Simulation summary

| Formula | Space group | System | Method | Remark | Result | expt. |
|---|---|---|---|---|---|---|
| Pd4PtAg4 | I4/mmm, tetragonal | ε_[001] = +2%, uniaxial | AM05 | - | density of states within about 0.2 eV of the Fermi level 0.532 states/eV per atom; energy relative to the unstrained cell 1.485 meV/atom; uniaxial stress, positive in tension 1.512 GPa | - |
| CaAg3Si2 | Cmmm | - | vdW-DF2 | - | density of states within about 0.2 eV of the Fermi level 0.443 states/eV per atom | - |
| CoNiGeSi | Pmn21 | - | MS-PBEl | doubtful: it includes the strain energy of another functional's geometry | formation energy -0.4 eV per atom | - |
| Y2PtZn | Amm2, orthorhombic | - | PET-OMAD-S (machine-learned potential) | - | lowest optical phonon at the zone centre (negative if imaginary) 96.13 cm⁻¹ | - |
| rock-salt gallium nitride | - | - | GGA-PBEsol | - | formation energy -0.2 eV per atom | GaN (P63mc): formation enthalpy -37.7 kcal/mol (N2 equilibrium pressure) |
| RbTaN2 | R-3m, rhombohedral | - | DFT-LDA | - | electron effective mass 0.43 electron masses | - |
| LuZr3In2 | P-3m1 | - | optB88-vdW | - | volume 23 Å³ per atom | - |
| In2GaAlSb2AsP | Cm, monoclinic | - | r²SCAN | - | hole mass (harmonic mean over directions) 0.116 m_e; highest zone-centre vibration of the computed cell 349.9 cm⁻¹; energy of mixing from In2GaAlAs3P and In2GaAlSb3P in the Cm structure 0.551 meV/atom | - |